Computed values

When an H atom (neighbours Zn at 1.75 Å (which has 4 O), Ga at 1.80 Å (4 O), In at 2.40 Å (4 O); nearest O at 2.52 and 2.55 Å) at an O vacancy holding one H (charge 0; as H on metal; the missing O was bonded to 2 In, 1 Ga and 1 Zn; nearest metals Zn at 1.9 Å, In at 1.9 Å, Zn at 2.7 Å, In at 2.7 Å and In at 3.5 Å) in amorphous In-Ga-Zn oxide (In:Ga:Zn = 4:1:1) is calculated with HSE06 on r2SCAN geometries (remark: a learned potential made the glass; it may ionize in a larger cell; this form is never the stable one in HSE06), the s-projected atomic spin population (PAW sphere) is 0.009 electrons.